First-principles data

crystal & space group & theory & formation energy [eV/atom] \\
\hline
Mn$_{4}$Al$_{3}$Si$_{4}$ & I4/mmm & r2SCAN & -0.28 \\
BiTh3Te2 & P4/mmm & r2SCAN+rVV10 & -1.08 \\
Rh$_{3}$GaBi$_{2}$ & P-62m & r2SCAN & -0.14 \\
Zr$_{8}$Re & C2/m & r2SCAN & -0.06 \\
ScZrN$_{2}$ & P4/mmm & r2SCAN & -2.08 \\
Ge3P7Se3 & P21 & r2SCAN+rVV10 & -0.08 \\
Hf$_{2}$GeSiTe$_{2}$ & P-4m2 & r2SCAN & -0.77 \\
AgPb$_{2}$Zn$_{2}$GaW$_{2}$O$_{12}$ & Pm & r2SCAN+U & -1.71 \\